DFT results

unsupported 8-cation-layer (101) slab cleaved from ferroelectric o-Hf0.5Zr0.5O2 (Pca21), clean slab, biaxial strain of +1.5%, polar axis along c, alternating Hf/Zr layers
functional: r2SCAN+rVV10
remark: not checked against measurements; it may have no barrier to the lower form; only metastable
effective coordination number (ECoN) of cation layer 7 from the positive polar face: 5.9
effective coordination number (ECoN) of cation layer 8 from the positive polar face: 4.7

unsupported 8-cation-layer (011) slab cleaved from ferroelectric o-HfO2 (Pca21), polar c axis, 1×2 supercell, 1 OH⁻ adsorbed on the positive surface and as many H⁺ on the negative surface per 74 Å² cell
functional: r2SCAN+rVV10
remark: not checked against measurements
effective coordination number (ECoN) of cation layer 7 from the positive polar face: 6.6
effective coordination number (ECoN) of cation layer 8 from the positive polar face: 5.3